c-Zr3N4 (I-43d) | r2SCAN | electron-phonon coupling strength calculated with r2SCAN at a hole concentration of 0.1 per atom: 0.60 | logarithmic average phonon frequency ω_log at 0.1 holes per atom in r2SCAN: 32.6 meV | r2SCAN-based critical temperature for superconductivity in anisotropic theory under p-type doping of 0.1 holes per atom: 7.7 K | SC transition temperature (r2SCAN, hole-doped, 0.1 h⁺/atom): 7.4 K